DFT results

[r2SCAN+rVV10] slab model of the monoclinic ZrO₂ (1̄11) surface (P21/c, free-standing, 5 cation layers), bare (remark: not checked against measurements; the k-mesh can miss a band edge): EA (bulk band edge, mean of both faces) = 3.01 eV
[HSE06 on r2SCAN+rVV10 geometries] unsupported 8-cation-layer HfO₂ (100) slab cleaved from the centrosymmetric orthorhombic Pbcn phase, indexed on a 4.9 × 5.7 × 5.2 Å cell, bare (remark: not checked against measurements; the k-mesh can miss a band edge): EA (bulk band edge, mean of both faces) = 2.40 eV